DFT results

HSE gives Pd$_{\mathrm{i}}$ in HZO (No. 4) (ordered alloy) (remark: the guest may have taken a host atom's site) a d$_{min}$(Pd–O), q = -2 of 2.38 Å.